First-principles data

* MgZr<sub>3</sub>C<sub>2</sub> in P6<sub>3</sub>/mmc, #194, nitrogen dopant on a carbon site, 1 in 12: HSEsol density of states within about 0.4 eV of the Fermi level 0.400 states/eV per atom
* BiSbOS<sub>2</sub> in Cmc2<sub>1</sub>, #36: r2SCAN mean electron effective mass 0.38 m_e
* YbMgSn in P31m, #157, neutral antisite ytterbium on the magnesium sublattice, 27-atom cell, from the pure elements: MS-PBEl (remark: doubtful: it includes the strain energy of another functional's geometry) formation energy 0.1 eV
* VMoRu in P4/nmm, #129, (100) surface, 12.1 Å film: SOGGA (remark: doubtful: it includes the strain energy of another functional's geometry) surface energy 3.3 J/m2
* orthorhombic beryllium silicon nitride, (100) surface, 12.4 Å film: SCAN electron affinity 3.1 eV
* HfAgCu4 in F-43m: r2SCAN volume 14 Å³/atom
* YPdTl in P31m, #157, gold dopant on a thallium site, 1 in 9: HSE06 substitution energy -0.2 eV
* CoPt in I4<sub>1</sub>/amd, #141, (001) surface, 9.4 Å film: r2SCAN (remark: doubtful: it includes the strain energy of another functional's geometry) surface energy 2.1 J/m2
* Cu<sub>2</sub>ZrSSeTe in P-1, #2: HSE06 computed widest gap near the Fermi level 0.789 eV, computed gap between filled and empty levels 0.789 eV
* Ti11SbAl4C8 in Pm, close pair: HSE06 (remark: doubtful: it includes the strain energy of another functional's geometry) interaction energy of the pair (negative for attraction) 0.115 eV
* CaCoMnGe<sub>2</sub> in I-4m2, #119, (100) surface, 5.9 Å film: GAM (remark: doubtful) work function 3.6 eV
* SrPd4Bi2 in I4/mcm, neutral H interstitial, 28-atom cell: PBEsol density of states within about 0.4 eV of the Fermi level 0.473 states/eV per atom
* Pt<sub>5</sub>Ag<sub>7</sub> in Pm, #6, neutral antisite platinum on the silver sublattice (site 3 of 7), 36-atom cell: r2SCAN density of states within about 0.4 eV of the Fermi level 0.484 states/eV per atom
* Mg<sub>2</sub>Pb<sub>5</sub>S<sub>4</sub>Se<sub>3</sub> in Cm, #8, phosphorus dopant on a selenium site (site 2 of 3), 1 in 9: r2SCAN lattice constant a 7.098 Å, lattice constant b 4.098 Å, lattice constant c 24.27 Å, mean distance from the doped site to its 6 nearest neighbours 2.810 Å, change in volume per atom -0.649 %
* InAlBP3 in P3m1: HSE06 computed smallest direct gap 0.893 eV
* Ba<sub>2</sub>YS<sub>3</sub> in P-3m1, #164: r2SCAN lattice constant a 4.232 Å, lattice constant c 10.86 Å, density 4.532 g/cm³, mean distance to the nearest neighbour 2.977 Å, shortest distance between two atoms 2.844 Å
* Ba3SrAu2O in Immm: TM (remark: doubtful: it includes the strain energy of another functional's geometry) formation energy -1.1 eV/atom
* 2H-niobium diselenide, bismuth dopant on a selenium site, 1 in 36: r2SCAN+D3(BJ) substitution energy 1.9 eV
* BaGeP<sub>2</sub> in I-42d, #122: HISS computed smallest direct gap 1.717 eV, hole mass (harmonic mean over directions) 0.390 m_e
* LaNi<sub>2</sub>SnP in P4/nmm, #129: SevenNet-0 (machine-learned potential) formation energy -0.8 eV/atom
* germanium telluride (GeTe), neutral germanium-site vacancy in a sheet, 36-atom cell: r2SCAN (remark: doubtful) work function 5.0 eV
* Be<sub>3</sub>HgTeS<sub>3</sub> in R3m, #160: PBEsol bulk modulus 73 GPa
* Cu2ZnSiSe4 in Pmn21: PBEsol computed widest gap near the Fermi level 0.481 eV, computed gap between filled and empty levels 0.481 eV; vs lab value: band gap 2.2 eV (orthorhombic, wurtzite-derived)
* Zr<sub>5</sub>NbC<sub>5</sub> in C2/m, #12, (100) surface, 14.7 Å film: BLYP density of states within about 0.2 eV of the Fermi level 0.403 states/eV per atom
* RhCoRu2Ni2 in Cm: HSE06 (remark: doubtful: it includes the strain energy of another functional's geometry) formation energy 0.1 eV/atom
* PtNi<sub>7</sub>Ge<sub>8</sub> in Cm, #8: HSE06 density of states within about 0.4 eV of the Fermi level 0.225 states/eV per atom
* NbMo2Se4Te2, neutral Mo vacancy (next to 6 Se) in a sheet, 27-atom cell: HSE06 density of states within about 0.4 eV of the Fermi level 0.313 states/eV per atom
* ordered Rb<sub>1.5</sub>K<sub>0.5</sub>CuP in Pm, #6, neutral rubidium-site vacancy (site 2 of 3), 32-atom cell: N12 (remark: doubtful) net spin moment of the cell 0.000 μB, largest spin moment on one atom 0.000 μB
* Ag<sub>3</sub>Al<sub>5</sub> in P4/mmm, #123: EAM (force field) volume 17 Å³/atom
* Sc<sub>2</sub>Zn in I4/mmm, #139, (100) surface, 9.8 Å film: r2SCAN density of states within about 0.2 eV of the Fermi level 1.239 states/eV per atom
* Rb<sub>2</sub>ReI<sub>6</sub> in Fm-3m, #225, (111) surface, 19.4 Å film: HSE12 (remark: not the ground state; doubtful: it includes the strain energy of another functional's geometry) surface energy 0.0 J/m2
* Au<sub>3</sub>CuIn in Pmmn, #59: PBEsol (remark: without LO-TO splitting) highest zone-center phonon frequency 205 cm-1